Calculated properties

Formula, Symmetry, Method, Remark, Calculated E_gap [eV]
Cd2ScSbO6, R3, HSE06, -, 3.58
Be2As2Te, P2221, HSE06, -, 1.87
CsHoCdTe3, Cmcm, HSE06, 4f levels left out, 2.27
TlZnS2, P-3m1, HSE06, -, 1.50